| crystal | space group | case | theory | remark | ¹⁷⁷Hf isotropic hyperfine parameter a_iso [MHz] | ¹⁷⁷Hf dipolar HFC A_dip (A∥ = A_iso + 2A_dip) [MHz] |
|---|---|---|---|---|---|---|
| monoclinic HfO2 | P2_1/c | vacancy–Zr defect pair (V_O–Zr_Hf), charge -1, spin 1/2, on the O site with 4 Hf at a mean 2.20 Å, about C1 symmetry, nucleus: Hf with 7 O at 2.05 to 2.26 Å, 3.41 Å from the atom with the most spin | PBEsol on HSE06 geometries | hardly checked against measurements for such a metal; the orbital term is left out, and may be large; the isotropic part lacks core polarization | 9.04 | -0.23 |